Task: estimate the r2SCAN result for the (150) surface of Ta3Re2B2 (Cmmm).
Answer: surface energy 3.60 J/m2

Q: What does r2SCAN give for a Be2GeO4(103) slab (I-4) (remark: may be polar)?
A: The surface energy is 1.78 J/m2.

Task: estimate the r2SCAN result for a NaTaO2(10-10) slab (P-6m2) (remark: may be polar).
Answer: surface energy 1.74 J/m2

Task: estimate the r2SCAN result for the (010) surface of GeO (P212121).
Answer: surface energy 0.26 J/m2